- CdLi3Rb3S6Zn2 (F222, No. 22): PET-MAD-S 1.6 (machine-learned potential) V/N 23 A^3/atom
- ordered Sr0.75Ca0.25FeO3 (Amm2, No. 38), K_Sr center (site 3 of 3), 1 out of 6: OFR2 DOS near E_F (about ±0.4 eV) 0.253 states/eV per atom, spin polarization around the Fermi energy -31.00 %, largest on-site spin moment 2.603 Bohr magnetons